According to PBE, tetragonal WPt₃ (No. 139) has a lattice constant a of 3.917 Å, a c of 8.072 Å, a density ρ of 20.62 g/cm3 and an average distance from each atom to its closest neighbor of 2.770 Å.

At the PBE level, rhombohedral In₂GaAlSe₆ (No. 146) (uniaxially strained by +2% along [0001]) shows a ⟨ε⊥⟩ of -0.453 %.

According to PBEsol, orthorhombic Co₂PdNi (No. 47) has a density of states N(E) averaged over approximately EF ± 0.2 eV of 1.215 states/eV per atom, a mean magnitude of the group velocity on the Fermi surface of 2.638 10⁵ m/s, a spin polarisation of the electronic states near the Fermi level of -76.65 % and a maximum local spin moment of 1.880 μ_B.

At the PET-OMat-S+D3(BJ) (machine-learned potential) level, chalcopyrite cadmium silicon diarsenide (No. 122) (remark: without LO-TO splitting) shows a maximum zone-center phonon frequency (no LO-TO splitting) of 387 cm⁻¹.

According to r2SCAN, gamma-copper monoiodide (No. 216) (biaxial ε∥ = -1.5%, (111) plane) has an effective mass of electrons of 0.18 m0. Experiment gives unstrained CuI (F-43m) an electron mass of 0.3 m_e (from emission band temperature shift, exciton-electron collision emission).

According to optB88-vdW, hexagonal Sc₂AlAs₃ (No. 187) has a computed band gap Eg of 0.0 eV.

According to r2SCAN, tetragonal Al₅Sb₄As (No. 82) has an elastic modulus C13 of 43.00 GPa, an elastic modulus C33 of 91.31 GPa, an elastic modulus C44 of 44.05 GPa, a ν_VRH of 0.255, a Vickers hardness HV from an empirical formula of 5.225 GPa and a longitudinal acoustic velocity (polycrystalline average) of 5.047 km s⁻¹.

At the LDA level, rhombohedral Sb₄S₃Te₃ (No. 160) shows a ΔHf of -0.3 eV/atom.

At the PBE level, monoclinic PbGe₄SiN₈ (No. 12) shows a computed band gap Eg of 0.4 eV.

At the PBE level, rhombohedral NaLiTaNbO₆ (No. 146) (uniaxially strained by +1% along [1-100]) shows a ΔE vs. the undeformed cell of 0.445 meV atom⁻¹ and an applied uniaxial stress (σ > 0 for tension) of 1.480 GPa.

At the TPSS level, rhombohedral Cd₂SSe (No. 166) (remark: doubtful) shows a density of states N(E) averaged over approximately EF ± 0.2 eV of 0.059 states/eV per atom.

At the TPSS level, tetragonal BaMn₂As₂ (barium manganese arsenide) (No. 139) (under an applied pressure of 20 GPa) shows a net spin moment of 0.7 μB/atom.

At the PBE level, orthorhombic TiMo (No. 65) (biaxial ε∥ = -1%, (001) plane) shows a first-shell Ti bond distance (max.) of 3.172 Å and a strain along the (001) plane normal of 1.128 %.

According to LAK, monoclinic YSc₂InN₄ (No. 10) (biaxial ε∥ = +0.75%, (001) plane) has a ΔE vs. the undeformed cell of 1.761 meV atom⁻¹ and an average in-plane normal stress (+ tensile, − compressive) of 3.200 GPa.

According to PBEsol0, rhombohedral Cs₂SnCl₃I₃ (No. 160) has a computed band gap Eg of 2.4 eV.

According to PBE, rhombohedral GdAlO₃ (gadolinium orthoaluminate) (No. 167) (uniaxially strained by +2% along [1-100]) (remark: doubtful: the cells may differ in a second way, such as a distortion that only some of them made, so their differences needn't come from the stated change) has a lattice constant a of 5.408 Å, a c of 12.85 Å, a density ρ of 7.210 g/cm3, an average distance from each atom to its closest neighbor of 1.987 Å, a d_min(O–first shell) of 1.898 Å and a first-shell O bond distance (max.) of 1.952 Å. Experimentally, unstrained GdAlO3 (perovskite, Pnma) has a density of 7.44 g/cm³ (from unit-cell volume).